Simulation summary

With DFT (PBEsol), we obtain for the (0001) surface of Co (R-3m) (14.7 Å film) a magnetic moment of 1.70 Bohr magnetons per atom.
With PET-OMat-S (machine-learned potential), we obtain for Bi substituting for Hf (site 2 of 3) in Hf3TiS8 (P2) (1 in 6) a substitution energy of 4.21 eV.
With HSE06 hybrid DFT, we obtain for the Mo2GaC (11-20) surface (R3m, #160) (slab thickness = 4.5 Å) a density of states within about 0.2 eV of the Fermi energy of 0.328 states/eV per atom.
Calculations on In2Al3GaN2As4 (P1, #1) with DFT (PBEsol) yield an average Ga nearest-neighbor distance of 2.184 Å.